Calculated properties

- Pbcn TiO2 (001) slab model (α-PbO2 prototype, 2 cation layers, no substrate), indices defined for lattice constants 4.5, 5.5, 4.9 Å, nothing adsorbed: r2SCAN+rVV10 (remark: this method missed its lab check; the film left that phase as it relaxed, and what it became depends on the search) surface relaxation of the metal-layer spacing d_1,2 compared with the bulk crystal (first layer outermost, mean of both surfaces) -7.5 %
- free-standing (201) slab of antipolar orthorhombic (Pbca) Hf0.5Zr0.5O2 with 8 cation layers, Miller indices referred to a 10.0 × 5.2 × 5.1 Å cell, alternating Hf and Zr planes, clean surface: r2SCAN+rVV10 (remark: this method missed its lab check) surface relaxation of the metal-layer spacing d_1,2 compared with the bulk crystal (first layer outermost, mean of both surfaces) -5.2 %, surface relaxation of the metal-layer spacing d_2,3 compared with the bulk crystal (first layer outermost, mean of both surfaces) -0.6 %, surface relaxation of the metal-layer spacing d_3,4 compared with the bulk crystal (first layer outermost, mean of both surfaces) 0.5 %, surface relaxation of the metal-layer spacing d_4,5 compared with the bulk crystal (first layer outermost, mean of both surfaces) -1.3 %